Computed values

potassium zirconium oxide (KZr₄O₃) (space group R3̄m, no. 166) / r²SCAN / bulk modulus K: 132 GPa
Ca₂YAgHg₂O₆ (space group P2₁/m, no. 11) / r²SCAN / bulk modulus K: 85 GPa
Ta-Nb-Bi compound TaNb₂Bi (space group P4/nmm, no. 129) / r²SCAN / bulk modulus K: 64 GPa
ordered Ba₀.₂Sr₀.₈O (space group R3̄m, no. 166) / r²SCAN+rVV10 / bulk modulus K: 92 GPa
Li₃Ag₂AuGa₄Al₂O₁₂ (space group C2/m, no. 12) / r²SCAN / bulk modulus K: 154 GPa
Ge₄Se₇F₂ (space group C222₁, no. 20) / r²SCAN+rVV10 / bulk modulus K: 18 GPa
yttrium manganese iron oxide (YMnFeO₄) (space group P4₁22, no. 91) / r²SCAN / bulk modulus K: 152 GPa
Pt-Cu compound Pt₇Cu₂ (space group P3̄1m, no. 162) / r²SCAN / bulk modulus K: 249 GPa
LiMg₇Sn₃VO₁₆ (space group P2, no. 3) / r²SCAN / bulk modulus K: 136 GPa
ordered Hg₀.₂₅Cd₀.₅Zn₀.₂₅O (space group Pmn2₁, no. 31) / r²SCAN / bulk modulus K: 111 GPa
barium tin oxide (BaSnO) (space group P4/nmm, no. 129) / r²SCAN+rVV10 / bulk modulus K: 50 GPa
indium telluride (In₂Te) (space group P3̄m1, no. 164) / r²SCAN+rVV10 / bulk modulus K: 32 GPa
matlockite (PbClF) (space group P4/nmm, no. 129) / r²SCAN+rVV10 / bulk modulus K: 60 GPa
zirconium nickel silicide (Zr₃Ni₂Si₃) (space group Pnma, no. 62) / r²SCAN / bulk modulus K: 140 GPa
CuAlSi₂N₄ (space group I4̄, no. 82) / r²SCAN+rVV10 / bulk modulus K: 239 GPa
Sr-Pd-Pt compound Sr₂Pd₂Pt (space group Immm, no. 71) / r²SCAN / bulk modulus K: 75 GPa
gold gallium aluminum silicide (Au₅Ga₆Al₆Si) (space group Cm, no. 8) / r²SCAN / bulk modulus K: 102 GPa
Li₃InSiSe₅ (space group Pna2₁, no. 33) / r²SCAN+rVV10 / bulk modulus K: 34 GPa
nickel gallium silicide (Ni₁₆GaSi₃₁) (space group R3m, no. 160) / r²SCAN / bulk modulus K: 158 GPa
cesium yttrium bismuth selenide (CsY₃Bi₂Se₂) (space group R3̄m, no. 166) / r²SCAN+rVV10 / bulk modulus K: 47 GPa
Ti-Pd-Be compound Ti₆Pd₁₆Be₇ (space group Fm3̄m, no. 225) / LDA / bulk modulus K: 196 GPa
calcium iridium germanide (Ca₃Ir₄Ge₁₃) (space group Pm3̄n, no. 223) / r²SCAN / bulk modulus K: 108 GPa
Cs3Mo2O8 (space group C2/c) / r²SCAN+U / bulk modulus K: 24 GPa
thallium cobalt sulfide (TlCo₃S₅) (space group C2/m, no. 12) / r²SCAN / bulk modulus K: 76 GPa